non-crystalline InGaZnO$_{4}$ formed by cooling at 3 kelvin per picosecond, O atom (neighbours Ga at 1.80 Å (which has 4 O), Zn at 1.92 Å (4 O), In at 2.09 Å (6 O)), defect-free, quenched sample 2, 1 eV broadening, energy scale calibrated to ZnO's measured peak by r2SCAN with half a core hole (remark: such values missed their lab check; a learned potential made the glass) => onset of the O K-edge absorption (where the cross-section reaches 0.25 Mb) 532.20 eV, centroid of the O K-edge absorption (over 528 to 548 eV) 539.06 eV, peak energy of the O K-edge absorption (1st of 3 peaks) 534.1 eV, peak energy of the O K-edge absorption (2nd of 3 peaks) 537.7 eV, peak energy of the O K-edge absorption (3rd of 3 peaks) 544.5 eV
amorphous phase of In-Ga-Zn-O with 1:1:2 cation stoichiometry, O atom (neighbours Ga at 1.83 Å (which has 4 O), Zn at 1.91 Å (4 O), Zn at 1.94 Å (4 O), Zn at 2.50 Å (5 O)), defect-free, quenched sample 1, rearranged to a lower form, 1 eV broadening, energy scale calibrated to ZnO's measured peak by r2SCAN with half a core hole (remark: such values missed their lab check; a learned potential made the glass) => onset of the O K-edge absorption (where the cross-section reaches 0.25 Mb) 532.57 eV, centroid of the O K-edge absorption (over 528 to 548 eV) 538.97 eV, peak energy of the O K-edge absorption (1st of 3 peaks) 537.7 eV, peak energy of the O K-edge absorption (2nd of 3 peaks) 543.8 eV, peak energy of the O K-edge absorption (3rd of 3 peaks) 546.8 eV